Simulation summary

Crystal & System & Theory & Remark & Result \\
\hline
amorphous indium zinc oxide with an atomic In:Zn ratio of 1:5 & 60 Zn atoms, defect-free, melt-quenched sample 2 & r2SCAN with semicore states & such values missed their lab check; a learned potential made the glass & mean size of the quadrupole coupling C_Q of ⁶⁷Zn (over all) 20.0 MHz; mean size of the quadrupole coupling C_Q of ⁶⁷Zn (over the 47 bonded to 4 O) 20.4 MHz; mean size of the quadrupole coupling C_Q of ⁶⁷Zn (over the 12 bonded to 5 O) 16.2 MHz \\
amorphous InGaZnO$_4$ with a low mass density of 5.53 g cm⁻³ & In atom (bonded to 6 O; 2.82 Å from the defect) at interstitial H (charge -1; as a hydroxyl; nearest metals Ga at 2.3 Å, Zn at 2.6 Å, In at 2.8 Å, In at 2.8 Å and Zn at 2.9 Å) & r2SCAN & such values missed their lab check, which had only other elements; a learned potential made the glass; it may ionize in a larger cell; metals trap two of the electrons, and in HSE06 such forms are almost never as stable as charge +1; includes a lasting rearrangement of the glass & quadrupole coupling C_Q of ¹¹⁵In -155 MHz; field-gradient asymmetry η 0.59 \\